First-principles data

r2SCAN+rVV10 gives CaMg8Zn3Te12 (P1) a net magnetic moment μ of 0.00 μ_B/atom. r²SCAN gives bismuth niobate (Pbcn) a net magnetic moment μ of 0.00 μ_B/atom. r²SCAN gives Sc2Ge3O9 (P63/mcm) a net magnetic moment μ of 0.00 μ_B/atom. r2SCAN+rVV10 predicts that TiIn7Ga8Sb16 (I-42m) (remark: the magnetic order is undecided) has a net magnetic moment μ of 0.03 μ_B/atom. r2SCAN+U predicts that Ba₃AgCr₄(PO₄)₈ (P1) has a net magnetic moment μ of 0.15 μ_B/atom. r2SCAN+rVV10 predicts that Cd₃Zn₂Se₄S (Imm2) has a net magnetic moment μ of 0.00 μ_B/atom. r2SCANh predicts that Mg₁₆Zn₁₆TeS₃₁ (Imm2) has a net magnetic moment μ of 0.00 μ_B/atom. r²SCAN predicts that HfZr3N2 (Amm2) has a net magnetic moment μ of 0.00 μ_B/atom.